## NbW2C3 in P-6m2, N substituting for C (next to 6 W), 1 in 12
GGA-PBEsol results
energy of substitution: -1.6 eV

## Rb2Tl4TaNbSe8 in P-42m
PET-OMat-S (machine-learned potential) results
max. Γ phonon freq. (computed cell): 307.1 cm-1

## Zr6AuSn in Pm-3, neutral Zr vacancy, 32-atom cell
r²SCAN results
DOS within ~0.4 eV of EF: 0.930 states/eV per atom

## FeTi₂ in I4/mmm, tetragonal
GGA-PBEsol results
ΔEf: -0.3 eV atom⁻¹

## Ba2MgGe2O7 in P-421m, S substituting for O (next to 1 Ge), 1 in 14
HSE06 results
computed largest eigenvalue gap in the neighborhood of the Fermi level: 4.501 eV
computed electronic gap between occupied and empty levels: 4.501 eV

## Ir₃Rh in I4/mmm, tetragonal, (100) facet, 3.8 Å film
r2SCAN+rVV10 results
surface energy γ: 3.4 J/m2

## GeO₈Si₂Sn in P2, monoclinic, neutral V_Si defect (site 2 of 2), 24-atom cell, from the pure elements
LAK results
remark: doubtful: it includes the strain energy of another functional's geometry
E_form: 14.0 eV

## La₂NiRu₃ in R3̄m, rhombohedral, Sr_La defect, 1 in 8
HSE06 results
DOS within ~0.4 eV of EF: 0.431 states/eV per atom

## AlCoNbRu in P4mm, tetragonal, neutral V_Al defect (site 2 of 3), 48-atom cell
r²SCAN results
remark: not the ground state
DOS within ~0.4 eV of EF: 0.522 states/eV per atom
spin polarization ratio near the Fermi energy: 26.25 %
maximum local spin moment: 1.716 μB

## TaPd5Al in P4/mmm, neutral He interstitial, 28-atom cell, from the pure elements
MS-B86bl results
remark: doubtful: it includes the strain energy of another functional's geometry
E_form: 2.3 eV

## SnGeTe3 in Ima2, (010) surface, 18.9 Å film
LDA results
remark: doubtful
DOS within ~0.2 eV of EF: 0.208 states/eV per atom

## Mn₂Se₄Ti in Cm, monoclinic, (010) facet, 3.5 Å film
HSE06 results
EA: 4.2 eV